Computed values

MgZrAu4 in C2/m
functional: r2SCAN
interband contribution to ε_2 at 0.5 eV: 35
interband contribution to ε_2 at 0.75 eV: 26
interband contribution to ε_2 at 1 eV: 19
interband contribution to ε_2 at 1.25 eV: 17
interband contribution to ε_2 at 1.5 eV: 17
interband contribution to ε_2 at 2 eV: 18

ScTi2ZnN in P4/mmm
functional: r2SCAN
reflectivity for light of wavelength 450 nm: 51 %
reflectivity for light of wavelength 550 nm: 50 %
reflectivity for light of wavelength 633 nm: 48 %
reflectivity for light of wavelength 650 nm: 48 %

Hf3NiRhAuAl3 in P-6
functional: r2SCAN
DOS at the Fermi level: 0.22 per eV per atom

W3Al2Si4 in C2
functional: r2SCAN
remark: metallic, and in good metals electrons carry most of the heat
electronic thermal conductivity LσT at 300 K (Wiedemann–Franz): 15 W/(m·K)
Pugh ratio (K/G): 1.38
longitudinal speed of sound: 6.66 km s⁻¹
transverse speed of sound: 4.04 km s⁻¹
average elastic wave velocity v_m: 4.46 km s⁻¹
Debye temperature: 553 K
minimum phonon thermal conductivity: 1.4 W/(m·K)